DFT results

formula & symmetry & system & theory & remark & result & measured \\
\hline
Mg-V-Ga compound MgV$_{2}$Ga$_{4}$ & I4/mmm & Mo incorporated on the vanadium sublattice (Mo$_\text{V}$), 1 out of 8 & r²SCAN & doubtful & spin polarisation near the Fermi level 2.13 %; net spin moment of the cell 1.037 μB; largest spin moment on one atom 1.992 μB & - \\
Co-Pt compound Co$_{2}$Pt & I4/mmm & - & HISS & - & calculated band gap 0.00 eV & - \\
In8Se7S & P3m1 & neutral In vacancy (site 2 of 8), 48-atom cell & HISS & - & calculated widest gap near the Fermi level 0.343 eV; calculated gap between filled and empty levels 0.000 eV & - \\
Ca$_{3}$STe$_{2}$ & P6$_{3}$/mmc & neutral Te-on-S antisite defect (Te$_\text{S}$), periodic cell with 36 atoms & HSE & - & mean outward shift of the defect site's first shell of neighbours 0.147 Å; largest shift of a host atom 0.150 Å & - \\
cobalt platinum telluride Co$_{2}$PtTe$_{6}$ & P$\bar{3}$1m & - & PET-OMat-S (machine-learned potential) & - & bulk modulus 44 GPa & - \\
Y-Fe-In-Ga compound Y$_{4}$Fe$_{4}$InGa & C2/m & - & r²SCAN & - & bulk modulus 86 GPa & - \\
CuAl$_{2}$AsSe$_{2}$(100) surface & I$\bar{4}$m2 & thickness t = 3.9 Å & GGA-PBEsol & - & ionization energy 4.94 eV & - \\
titanium tantalum nitride Ti$_{4}$TaN$_{4}$ & I4/m & neutral missing Ta atom (v$_\text{Ta}$), periodic cell with 36 atoms & HSE12s & - & density of states within about 0.4 eV of the Fermi level 0.293 states/eV per atom & - \\
barium tin sulfide BaSn$_{3}$S$_{4}$ & Pm & In incorporated on the Sn sublattice (In$_\text{Sn}$) (site 3 of 3), 1 out of 12 & GGA-PBEsol & - & substitution energy 0.53 eV & - \\
cesium molybdenum fluoride Cs$_{2}$MoF$_{5}$ & P4/mmm & - & r²SCAN & - & calculated widest gap near the Fermi level 2.485 eV; calculated gap between filled and empty levels 2.485 eV & - \\
Co-Cu compound Co$_{7}$Cu & R$\bar{3}$m & - & PET-OMat-S (machine-learned potential) & - & elastic constant C44 75.49 GPa; Poisson's ratio (Hill average) 0.281 & - \\
triclinic CuWO$_{4}$ & - & Fe incorporated on the Cu sublattice (Fe$_\text{Cu}$), 1 out of 4 & r²SCAN & not the ground state & lattice constant a 4.663 Å; lattice constant b 4.892 Å; lattice constant c 5.781 Å; mean distance from the doped site to its 4 nearest neighbours 1.973 Å; change in volume per atom -1.496 % & - \\
Ca2ScPd3 & - & (101) film, about 10 Å thick (on the ordered crystal's own axes), with La for the outermost Ca & GGA-PBEsol & - & mean distance to the nearest neighbour 2.760 Å; height between the outermost atoms 8.566 Å; distance from a replaced site to the nearest atom of the rest of the film 2.778 Å & - \\
lanthanum aluminum oxide LaAlO$_{3}$ & Imma & - & GGA-PBEsol & - & formation energy -3.40 eV per atom & LaAlO3 (perovskite, R-3c): formation enthalpy -1801.6 kJ/mol, or -3.7345 eV/atom (298 K) \\
hafnium molybdenum arsenide HfMoAs & P31m & Sn incorporated on the As sublattice (Sn$_\text{As}$) (9-fold site), 1 out of 9 & r²SCAN & - & density of states within about 0.4 eV of the Fermi level 0.500 states/eV per atom & - \\
europium iron oxide EuFeO$_{3}$ & Pnma & (100) slab, thickness t = 8.0 Å & HSE & not the ground state; doubtful: it includes the strain energy of another functional's geometry & surface energy 0.81 J/m² & - \\
barium platinum arsenide Ba$_{2}$Pt$_{8}$As & Cm & neutral As-on-Pt antisite defect (As$_\text{Pt}$) (next to 1 As), relative to the pure elements, supercell of 33 atoms & SG4 & doubtful: it includes the strain energy of another functional's geometry & formation energy -0.55 eV & - \\
SrLaSi3 & Cmcm & - & r²SCAN & - & density of states within about 0.4 eV of the Fermi level 0.513 states/eV per atom & - \\
Hf-Zn-Ga compound HfZn$_{2}$Ga$_{2}$ & Cmcm & (001) slab, thickness t = 7.7 Å & r²SCAN & - & density of states within about 0.2 eV of the Fermi level 0.446 states/eV per atom & - \\
InGeTe$_{3}$ & P2$_{1}$/m & - & DFT-LDA & - & formation energy -0.10 eV per atom & - \\
hafnium palladium silicide HfPd$_{2}$Si$_{2}$ & I4/mmm & (100) slab, thickness t = 5.8 Å & vdW-DF3-opt1 & doubtful: it includes the strain energy of another functional's geometry & surface energy 1.94 J/m² & - \\
Mg-Mn-Ga compound Mg$_{14}$MnGa & P$\bar{6}$m2 & neutral Mn-on-Mg antisite defect (Mn$_\text{Mg}$) (next to 12 Mg), relative to the pure elements, supercell of 48 atoms & MACE-MPA-0 (machine-learned potential) & - & formation energy 0.46 eV & - \\
In$_{2}$PAs(110) surface & P4/mmm & thickness t = 11.1 Å & GGA-PBEsol & - & surface energy 0.41 J/m² & - \\
barium yttrium copper oxide Ba$_{2}$YCu$_{4}$O$_{8}$ & Cmmm & Co incorporated on the Cu sublattice (Co$_\text{Cu}$) (site 1 of 2), dopant: Co, 25% & r2SCAN+rVV10 & doubtful & net spin moment of the cell 1.875 μB; largest spin moment on one atom 1.594 μB & - \\
Mg2ZnSi & Amm2 & - & PET-OMAD-S (machine-learned potential) & without LO-TO splitting & highest zone-center phonon 319 cm⁻¹ & - \\
CrGaB$_{2}$O$_{6}$ & R$\bar{3}$ & neutral missing B atom (v$_\text{B}$), periodic cell with 40 atoms & GW (G₀W₀@r2SCAN) & doubtful & calculated widest gap near the Fermi level 1.679 eV & - \\
KPF$_{6}$(11$\bar{2}$0) surface & R$\bar{3}$ & thickness t = 11.0 Å & r2SCAN+D3(BJ)-ATM & - & ionization energy 9.67 eV & - \\
strontium magnesium antimonide Sr$_{2}$Mg$_{2}$Sb$_{3}$ & P$\bar{1}$ & neutral missing Sb atom (v$_\text{Sb}$) (3-fold site), relative to the pure elements, supercell of 28 atoms & HSE & doubtful: it includes the strain energy of another functional's geometry & formation energy 3.04 eV & - \\
zirconium tin sulfide ZrSn$_{2}$S$_{6}$ & P$\bar{3}$1m & 2D sheet, 2L & GW (G₀W₀@PBE) & - & calculated band gap 2.13 eV & - \\
Fe5Co2Pt2Ni & P4mm & (110) surface, 5.7 Å film & GGA-PBEsol & - & magnetic moment 1.94 μB per atom & - \\
YSc4 & C2/m & neutral Sc-on-Y antisite, 30-atom cell & DFT-LDA & - & density of states within about 0.4 eV of the Fermi level 1.883 states/eV per atom & - \\
V5Cu & P2/m & - & PET-OMAD-S (machine-learned potential) & - & bulk modulus 170 GPa & - \\